First-principles data

We ran HSE on Mn6Bi4O19 (I23, No. 197) and found that its maximum absolute local magnetic moment on Mn (atomic-sphere integration) is 2.74 μB and its maximum absolute local magnetic moment on O (atomic-sphere integration) is 0.25 μB.